First-principles data

- hydroxyl-terminated bixbyite In2O3(111) with 3.4 bridging OH groups per square nanometer, surface In atom (bonded to 5 O, and to N of the adsorbate; 1.7 Å below the adsorbate-free surface's top heavy atom; one of 3 alike) beside the adsorbed product of the step OH* + N2H4 → NHNH2* + H2O, coverage 0.56 per nm²: r²SCAN+rVV10 (remark: the product may have lower forms) In-O bond length (min) 2.12 angstrom, longest In–O bond length 2.24 angstrom, interatomic distance of the In-N bond (substrate to adsorbate) 2.39 angstrom